DFT (r2SCAN) run on rhombohedral Mg₃Ni₈Sn [#160], Mössbauer hyperfine parameters of 119Sn finished: isomer shift against CaSnO3 or SnO2 (Sn) = 1.63 mm/s, quadrupole splitting (Sn) = -0.13 mm/s, field gradient Vzz (Sn) = 1.60 ×10²¹ V/m², field gradient's asymmetry (Sn) = 0.00